{"formula": "rhombohedral Ca2Pt3O8", "sg": "R-3m", "xc": "HSE06", "computed E_g (direct) [eV]": 3.08, "computed E_g^SOC [eV]": 2.98, "computed direct band gap with SOC [eV]": 3.14}